Computed values

With r²SCAN, we obtain for cubic Sr₂ZrSnO₆ (space group Fm3̄m, cubic) a theoretical density of 5.789 g/cm3, an average nearest-neighbor distance of 2.212 Å, a lattice parameter a of 8.204 Å and a mean distance between the tin site and the 6 closest atoms of 2.036 Å.